Computed values

Task: estimate the r2SCAN+U shifted to the HSE06 gap result for Ba2InWO6 (I4/mmm).
Answer: refractive index for 589 nm light polarised normal to the c axis 2.21 and index of refraction for c-polarized light (589 nm) 2.24

Q: What does r2SCAN+rVV10 shifted to the HSE06 gap give for C8H12ClCu (P-1, no. 2)?
A: The principal refractive index at 589 nm (45° from a) is 1.62, the RI at 589 nm (other vibration direction at 45° to the a-axis) is 1.76 and the refractive index n at 16° from [010] (λ = 589 nm) is 1.79.